compound, case, method, remark, "Hf 4f7/2 core ionization energy (relative to the vacuum level of the surface with no adsorbate, calibrated using one experimental peak) [eV]"
surface-hydroxylated m-HfO₂(1̄11) (2.3 OH_t and 2.3 OH_br per nm²), "surface Hf atom (bonded to 6 O, and to N of the adsorbate; 1.8 Å below the adsorbate-free surface's top heavy atom; one of 2 alike) beside the adsorbed product of the step O-Hf(C5H5)(NMe2)2* + O3 → O-Hf(C5H5)(NMe2)(NMeCH2-OOOH)* (earlier: HfCp(NMe2)3 binds at O-H and loses NMe2 as HNMe2), areal coverage of 0.76 per square nanometer", HSE06 ΔSCF on r2SCAN+rVV10 geometries, "its lab check passed, but had no case like this; its calibration, in a metal, may not carry over; the product may have lower forms; less sure for a transition metal in a compound", 21.33